Computed values

When Lu3Sc5Te (space group P-62m) is calculated with DFT (PBE), the D(E) averaged from about 0.4 eV below to about 0.4 eV above EF is 1.205 states/eV per atom, the ω_max(Γ) of the simulation cell is 217.4 cm^-1 and the ΔH_mix relative to Lu8Te (P-62m) and Sc8Te (P-62m) is 0.123 meV atom⁻¹.

We ran DFT-LDA on manganese replacing vanadium (Mn_V) in Ti3V2Si3 (space group P6_3/mcm, #193) (1/8 substitution) and found that its D(E) averaged from about 0.4 eV below to about 0.4 eV above EF is 0.702 states/eV per atom.

We ran r2SCAN+D3(BJ)-ATM on a neutral missing indium atom (VIn) in CuPt-ordered InGaAs2 (cell size N_atoms = 28) (remark: doubtful: the moment doesn't fit the electron count, so bands are partly filled on this k-mesh) and found that its cell spin magnetic moment is 0.819 Bohr magnetons and its highest spin magnetic moment among all atomic sites is 0.292 Bohr magnetons.

We ran DFT (PBE) on a 2D form of TiWS2Se2 and found that its workfunction is 5.79 eV.